First-principles data

CaSnO3 (R-3); r2SCAN; ρ: 5.14 g/cm³; decomposition energy (negative if stable): 13 meV atom⁻¹; E_coh: 5.26 eV per atom; vs lab value: CaSnO3 (perovskite type, Pnma): density 5.572 g/cm³ (X-ray cell volume)
TiFeP (P-62m); r2SCAN; bulk modulus B: 185 GPa